Computed values

According to r²SCAN, Au2 Cd1 Se3 Si1 Te1 in Cm has an effective mass of electrons of 0.60 m₀.
According to MS1, Pb3ZnSTe3 in Amm2 has an effective mass of electrons of 0.21 m₀.
At the mBEEF level, Al1 La1 S2 in Pmn21 shows an effective mass of electrons of 1.43 m₀.
At the r²SCAN level, Bi1 Lu1 O6 Sr2 in C2/m (remark: doubtful) shows an effective mass of electrons of 0.50 m₀.
At the r2SCAN-L level, B2NP in Pmn21 shows an effective mass of electrons of 0.67 m₀.
At the PBEsol+D3(BJ) level, Ag1 B1 S2 in C2/c shows an effective mass of electrons of 0.72 m₀.
At the LDA level, ordered Cs0.5K0.5AgO2 in C2 (remark: doubtful: it relaxed to a cell whose proportions differ from the given one's by over 8%) shows an effective mass of electrons of 1.80 m₀.
According to SCAN+rVV10, S6 Sb1 Sc1 Zn2 in R3 (remark: doubtful) has an effective mass of electrons of 0.69 m₀.